First-principles data

Compound & Space group & System & Method & Remark & Engineering shear strain γ$_m$ corresponding to the stress maximum [%] \\
\hline
ruthenium metal (Ru) & P6$_3$/mmc, #194 & in shear on (10-10) along [0001], other stresses relaxed & r2SCAN & not checked against measurements & 14 \\
LN (LiNbO$_3$) & R3c, #161 & LiNbO3-type structure, in shear on (0001) along [2-1-10], other stresses relaxed & r2SCAN & not checked against measurements & 14.8 \\
WSi2 & I4/mmm & C11b structure, in shear on (001) along [100], other stresses relaxed & RPBE & not checked against measurements; in r2SCAN an instability sets in before the peak & 25.4 \\
gallium(III) oxide (Ga$_2$O$_3$) & C2/m, #12 & β-gallia-type structure, axes b < c < a, β = 104°, in shear on (100) along [011], other stresses relaxed & RPBE & not checked against measurements; the crystal gives way abruptly & 19.2 \\
tantalum metal (Ta) & Im$\bar{3}$m, #229 & in shear on (123) along [11-1], other stresses relaxed & r2SCAN & not checked against measurements; the functionals may not fail in the same way & 9.6 \\
silicon (Si) & Fd$\bar{3}$m, #227 & in shear on (110) along [001], other stresses relaxed & RPBE & not checked against measurements & 28 \\
aluminum arsenide (AlAs) & F$\bar{4}$3m, #216 & in shear on (111) along [1-10], other stresses relaxed & PBEsol & not checked against measurements & 28 \\
silicon carbide (SiC) & P6$_3$mc, #186 & 4H polytype, in shear on (10-10) along [0001], other stresses relaxed & r2SCAN & not checked against measurements; the crystal gives way abruptly & 29.8 \\
titanium mononitride (TiN) & Fm$\bar{3}$m, #225 & in shear on (001) along [100], other stresses relaxed & r2SCAN & not checked against measurements & 28 \\
carbon (C) & Fd$\bar{3}$m, #227 & in shear on (001) along [100], other stresses relaxed & RPBE & not checked against measurements; in r2SCAN an instability sets in before the peak & 35 \\
copper (Cu) & Fm$\bar{3}$m, #225 & in shear on (111) along [11-2], other stresses relaxed & r2SCAN & not checked against measurements & 12.2 \\
silicon nitride (Si$_3$N$_4$) & P6$_3$/m, #176 & β-Si3N4-type structure, in shear on (01-10) along [2-1-10], other stresses relaxed & r2SCAN & not checked against measurements; the crystal gives way abruptly & 20.1 \\
niobium metal (Nb) & Im$\bar{3}$m, #229 & in shear on (123) along [-1-11], other stresses relaxed & r2SCAN & not checked against measurements; the structure may change to another form before the highest stress & 21 \\
zinc(II) oxide (ZnO) & P6$_3$mc, #186 & wurtzite structure, in shear on (11-20) along [0001], other stresses relaxed & RPBE & not checked against measurements; in r2SCAN an instability sets in before the peak & 31.5 \\
iridium (Ir) & Fm$\bar{3}$m, #225 & in shear on (001) along [110], other stresses relaxed & PBEsol & not checked against measurements; in r2SCAN an instability sets in before the peak & 17.5 \\
Ni & Fm-3m & in shear on (001) along [100], other stresses relaxed & RPBE & not checked against measurements & 12.2 \\
CeO2 & Fm-3m & fluorite-type structure, in shear on (111) along [11-2], other stresses relaxed & RPBE & not checked against measurements; in r2SCAN an instability sets in before the peak & 21 \\
aluminum nitride (AlN) & P6$_3$mc, #186 & wurtzite structure, in shear on (11-22) along [-1-123], other stresses relaxed & RPBE & not checked against measurements & 24.5 \\
boron nitride (BN) & F$\bar{4}$3m, #216 & in shear on (111) along [11-2], other stresses relaxed & RPBE & not checked against measurements; the crystal gives way abruptly & 34.1 \\
calcium fluoride (CaF$_2$) & Fm$\bar{3}$m, #225 & fluorite-type structure, in shear on (001) along [100], other stresses relaxed & r2SCAN & not checked against measurements; in r2SCAN an instability sets in before the peak & 42 \\
hafnia (HfO$_2$) & P2$_1$/c, #14 & baddeleyite structure, axes a < b < c, β = 100°, in shear on (011) along [-100], other stresses relaxed & RPBE & not checked against measurements; the functionals may not fail in the same way; the crystal gives way abruptly & 8.8 \\
lithium tantalate (LiTaO$_3$) & R3c, #161 & LiNbO3-type structure, in shear on (01-12) along [0-111], other stresses relaxed & RPBE & not checked against measurements & 12.9 \\
magnesia (MgO) & Fm$\bar{3}$m, #225 & in shear on (111) along [11-2], other stresses relaxed & PBEsol & not checked against measurements; in r2SCAN an instability sets in before the peak & 42 \\
Mo & Im-3m & in shear on (112) along [11-1], other stresses relaxed & r2SCAN & not checked against measurements; in r2SCAN an instability sets in before the peak & 35 \\